Simulation summary

Within r2SCAN+rVV10, an unsupported (110) nanosheet comprising 8 cationic layers of orthorhombic Pca21-Hf0.5Zr0.5O2 (clean slab, biaxial strain of +1.5%, polar axis along c, alternating Hf/Zr layers) (remark: not checked against measurements) is found to have an ECN of cation layer 1 from each surface, averaged over the two sides of 5.2, an ECN of cation layer 2 from each surface, averaged over the two sides of 6.5, an ECN of cation layer 3 from each surface, averaged over the two sides of 6.8 and an ECN of cation layer 4 from each surface, averaged over the two sides of 6.7.

a free-standing (-101) slab of monoclinic (P21/c) ZrO2 with 10 cation layers (before adsorption) was studied in r2SCAN+rVV10 (remark: not checked against measurements), where its ECN of cation layer 1 from each surface, averaged over the two sides equals 4.8, its ECN of cation layer 2 from each surface, averaged over the two sides equals 6.8, its ECN of cation layer 3 from each surface, averaged over the two sides equals 6.9, its ECN of cation layer 4 from each surface, averaged over the two sides equals 6.8 and its ECN of cation layer 5 from each surface, averaged over the two sides equals 6.8.

Within r2SCAN+rVV10, a free-standing (010) slab of monoclinic (P21/c) HfO2 with 6 cation layers (26 Å² surface cell with 2 O chemisorbed on each side of the slab in a peroxide configuration) (remark: not checked against measurements) is found to have an ECN of cation layer 1 from each surface, averaged over the two sides of 8.0, an ECN of cation layer 2 from each surface, averaged over the two sides of 6.8 and an ECN of cation layer 3 from each surface, averaged over the two sides of 6.7.

the 6-cation-layer brookite TiO2(210) slab in vacuum (indices in the a, b, c = 9.2, 5.4, 5.1 Å setting, adsorbate-free) was studied in r2SCAN+rVV10 (remark: not checked against measurements), where its ECN of cation layer 1 from each surface, averaged over the two sides equals 5.1, its ECN of cation layer 2 from each surface, averaged over the two sides equals 5.8 and its ECN of cation layer 3 from each surface, averaged over the two sides equals 5.8.

Within r2SCAN+rVV10, an isolated AlN(10-10) slab of 4 cation planes built from the P6_3mc wurtzite phase (before adsorption) (remark: not checked against measurements) is found to have an ECN of cation layer 1 from each surface, averaged over the two sides of 3.4 and an ECN of cation layer 2 from each surface, averaged over the two sides of 4.0.